Simulation summary

Within DFT-r2SCAN, interstitial O (O_i) in ditungsten carbide (W2C) (P-31m) (under 1 bar of O2, if no compound forms) (remark: not checked against measurements) is found to have a log10 of the oxygen solubility (atoms per host atom) at 800 °C of -2.8.